Computed values

Compound & Space group & System & Theory & Remark & Result \\
\hline
amorphous Si3N4 with 4.3 NH2 and 4.3 NH per nm² & - & reaction [C2H3O2]* + Ru(C6H6)(chd) → [C2H3O2]Ru(C6H6)* + chd (Ru(C6H6)(chd) = (benzene)(1,3-cyclohexadiene)ruthenium) at a full inhibitor layer of acetic acid (bound by AcOH + NH2* → C2H3O2* + NH3; 4.3 per nm²), 1.16 nm² cell, gas at 10 Pa & transition-state theory on r²SCAN+rVV10 & not checked against measurements; from a constrained structure, not a true saddle; its edge-sharing tetrahedra may be unusually reactive; one patch of a glass that a learned potential made; the slab has a lower form; the true top may be higher; with estimated vibrations & log10 of the net rate per site in s⁻¹ at 150 °C, for this reaction in the absence of competing ones -33.0; log10 of the net rate per site in s⁻¹ at 250 °C, for this reaction in the absence of competing ones -26.8; log10 of the net rate per site in s⁻¹ at 350 °C, for this reaction in the absence of competing ones -22.6 \\
amorphous Al2O3 with 7.2 F per nm² & - & C atom (bonded to 3 H and C; one of 2 alike) of intact adsorbed acetylacetone (enol), coverage 0.90 per nm² & r²SCAN+rVV10 & one small patch, and a learned potential made the glass; the surface is metastable, as it has a lower form & minimum bond distance r_min(C–H) 1.09 Å; max. C-H bond distance 1.10 Å; d(C–C) 1.49 Å; height h above the top non-H atom of the adsorbate-free slab 1.2 Å \\
EtSH adsorbed on fluorinated monoclinic ZrO2(-111), with 18.0 F per nm² & - & adsorbed without dissociation, 0.75/nm² & r²SCAN+rVV10 & the surface is metastable, as it has a lower form; a bond of the surface opens & deformation energy of the substrate 0.43 eV; adsorbate deformation energy 0.02 eV; ΔE_int of the deformed adsorbate and slab -1.38 eV; nonlocal vdW term of the adsorption energy -0.31 eV \\
non-crystalline HfO2 carrying 6.7 OH per nm² of surface & - & surface Hf atom (bonded to 7 O; 2.6 Å below the adsorbate-free surface's top heavy atom) beside intact adsorbed Zr(NMe2)4, θ = 0.84 nm⁻² & r²SCAN+rVV10 & one small patch, and a learned potential made the glass; at best metastable, as a reacted form is lower; a bond of the surface opens & minimum bond distance r_min(Hf–O) 1.99 Å; max. Hf-O bond distance 2.51 Å \\
gaseous AlMe(OH)2 & - & name: dihydroxo(methyl)aluminium & ωB97M-V//ωB97X-D3(BJ) & the ion is at best metastable & Al 3p weight in the excess-electron MO of the relaxed anion 34 %; Al 3s weight in the excess-electron MO of the relaxed anion 21 %; O 2p weight in the excess-electron MO of the relaxed anion 9 %; H 1s weight in the excess-electron MO of the relaxed anion 5 %; weight of the relaxed anion's excess-electron orbital outside the span of the occupied free-atom shells 25 %; root-mean-square radius of the excess electron's orbital at the optimized anion geometry 2.7 Å \\
amorphous In-Ga-O with In:Ga = 3:1 & - & In atom (neighbours O at 2.17, 2.24, 2.24, 2.24 and 2.31 Å; nearest metal Ga at 2.96 Å; 1.95 Å from the defect) with the most spin in its sphere at an O vacancy holding one H (charge 0; as H on metal; the missing O was bonded to 4 In; nearest metals In at 1.9 Å, In at 2.0 Å, In at 2.4 Å, In at 3.8 Å and In at 3.8 Å) & LAK on r²SCAN geometries & a learned potential made the glass; it may ionize in a larger cell; this form is never the stable one in HSE06 & s-projected atomic spin population (PAW sphere) 0.141 electrons; p-orbital spin population in the atom's PAW sphere 0.068 electrons; d-orbital spin population in the atom's PAW sphere 0.003 electrons \\
the reaction Al(iPr-amd)I* → AlI* + iPr-amd* on Al/Ni-terminated NiAl(110) & - & iPr-amd: N,N'-diisopropylacetamidinate & r²SCAN+rVV10//rev-vdW-DF2 & the same calculation in rev-vdW-DF2 missed its lab check; a bond is so stretched that an adsorbate may be little more than its pieces; the saddle has no imaginary mode on a rigid slab; the barrier may be far too high, as the path may not begin at the reactant's lowest pose; DFT didn't follow the whole path & forward activation barrier from the adsorbed reactant 1.29 eV \\
the gas-phase dissociative ionization e⁻ + W(NtBu) → W + NtBu⁺ (rearranged) + 2 e⁻ & - & - & ωB97M-V//ωB97X-D3(BJ) & not checked against measurements; unsure, as CCSD(T) disagrees; a ground state's spin is unsure & thermochemical threshold at 0 K 11.37 eV \\
Al & Fm-3m & F-O pair (F off-centre on a vacant Al site and interstitial O), 108-site supercell, 2.66 Å apart, sharing 1 host neighbour, F beside 3 Al, O beside 4 Al & r2SCAN meta-GGA & not checked against measurements; may include binding to the vacancy beside F; the interaction reaches far, so further shells and periodic images may matter & Eb (positive if bound) 0.268 eV \\
ligand-exchange channel of the gas-phase HfF4 + SiH3N(CH3)2 reaction leading to Hf(N(CH3)2)F3 + SiH3F & - & - & ωB97X-D3(BJ) & - & length of the new hafnium–nitrogen bond in the first reaction product 2.00 Å; MBO of the newly formed Hf–N bond in product 1 1.08; Hirshfeld atomic charge of hafnium in product 1 0.93 e; length of the newly formed Si–F bond in the second product 1.61 Å; Mayer bond order (MBO) of the newly formed Si–F bond in the second product 1.06; partial atomic charge of silicon in the second product (Hirshfeld method) 0.43 e \\
gaseous BCl3(NH3) & - & name: amminetrichloroboron & CCSD(T)//ωB97X-D3(BJ) & not checked against measurements; the ion is at best metastable & vertical detachment energy of the anion (weakly bound fragments) 1.98 eV \\
model SiOCH: methylated a-SiO2, 2.8 Si-CH3 nm⁻², 1.4 OH nm⁻² & - & reaction O-H* + Ru(dmpd)2 → O-Ru(dmpd)* + Hdmpd (Ru(dmpd)2 = bis(2,4-dimethylpentadienyl)ruthenium), supercell area 1.45 nm², p_gas = 10 Pa & transition-state theory on r²SCAN+rVV10 & not checked against measurements; one patch of a glass that a learned potential made; the slab may have a lower form & Arrhenius activation energy for desorption of the gaseous product at 250 °C 1.52 eV; log10 of the prefactor of desorption of the gaseous product in s⁻¹ at 250 °C 19.9; log10 k_des (k_des in s⁻¹) for the gaseous product at 250 °C 5.2 \\
rutile (TiO2) & - & W_Ti center & HSE06 hybrid DFT & spin-orbit coupling matters here, and is left out; less sure for a partly filled d or f shell; a charge may not be stable; the host's gap is unsure & (2+/+) CTL above the VBM 2.99 eV; (2+/+) CTL below the CBM 0.41 eV; (+/0) CTL above the VBM 3.23 eV; (+/0) CTL below the CBM 0.18 eV \\
Te substitutional at the S site of freestanding single-layer 1T-PtS2 & - & - & r²SCAN+rVV10+SOC & such values missed their lab check & (+/0) CTL above the VBM -0.29 eV; (+/0) CTL below the CBM 2.30 eV; CTL (+1/0) w.r.t. vacuum -6.89 eV; (0/-) CTL above the VBM 2.32 eV; (0/-) CTL below the CBM -0.30 eV; CTL (0/-1) w.r.t. vacuum -4.28 eV \\
amorphous SiBCN network in which 8% of the atoms are hydrogen (simulation cell Si28B24N54C8H10) & - & one CH4 molecule, one cell's permeation bottleneck, inside a 8 Si/3 B/11 N ring, center 1.61 Å from the nearest original glass atom position, tightest contact 1.89 Å from H to H & r²SCAN+rVV10 & the glass is a bond-switching model; for the intact gas, which may also react with the glass & hopping distance for the barrier crossing 5.1 Å; maximum net host-atom displacement Δr_max for the jump 0.5 Å; single-jump Ea from the less stable side (coarser settings) 1.67 eV; diffusion barrier of that individual hop from its more stable site, with coarser settings 2.35 eV \\
Cl on O's site in amorphous InGaZnO4 & - & at an O site originally bonded to Ga at 1.92 Å, Zn at 1.94 Å, Zn at 1.99 Å, Zn at 2.06 Å & HSE06 (relaxed in HSE06) & a learned potential made the glass; not checked against measurements; one site in one model & (+/-) CTL below the CBM -1.15 eV \\